Calculated properties

- a-InGaZnO₄ (low density, 4.75 g/cc), In atom (bonded to 5 O; 3.02 Å from the defect) at an O vacancy holding one H (charge +1; as H on metal; the missing O was bonded to 3 In; nearest metals In at 2.2 Å, In at 2.2 Å, In at 3.0 Å, Zn at 3.2 Å and In at 3.7 Å): HSE06 on r2SCAN geometries (remark: such values missed their lab check, which had only other elements; a learned potential made the glass) quadrupole coupling C_Q of ¹¹⁵In 398 MHz